Y,Si-codoped polar orthorhombic (Pca2_1) HfO2 with Y on 12.5% and Si on 6.25% of the cation sites and compensating vacancies on 3.12% of the O sites (zero external stress, one Hf26Y4Si2O62 SQS supercell, one domain, index 1 for the long axis and 3 for the polar axis, pointing along P relative to fluorite) was studied in r²SCAN (remark: not checked against measurements; the polar phase is strongly distorted), where its stiffness tensor element c44 equals 59 GPa, its stiffness tensor element c55 equals 41 GPa and its stiffness tensor element c66 equals 78 GPa.